formula & case & functional & remark & instantaneous depth of the bombarding particle 1.3 fs into the trajectory [angstrom] & instantaneous depth of the bombarding particle 16.5 fs into the trajectory [angstrom] & instantaneous depth of the bombarding particle 30.6 fs into the trajectory [angstrom] & instantaneous depth of the bombarding particle 44.8 fs into the trajectory [angstrom] & instantaneous depth of the bombarding particle 59 fs into the trajectory [angstrom] & instantaneous depth of the bombarding particle 73.7 fs into the trajectory [angstrom] \\
\hline
clean (111)-oriented platinum surface & one impact of a neutral 14.3 eV Xe atom, projectile launched 45° from the normal, aimed to miss one top-layer platinum atom by 1.09 Å and another by 1.00 Å, 0 K substrate, depths taken from the highest host atom, negative above it & r2SCAN molecular dynamics & one trajectory, not a mean & -4.33 & -3.84 & -3.37 & -2.91 & -2.46 & -2.02 \\